Calculated properties

crystal  case  functional  mean net Bader charge of Ga [e]  mean net Bader charge of Sc [e]  mean net Bader charge of N [e]
rock-salt GaN doped with 50 at.% Sc (cation basis)  σ = 0, single SQS configuration, Ga$_{24}$Sc$_{24}$N$_{48}$  r2SCAN+rVV10  1.68  1.91  -1.79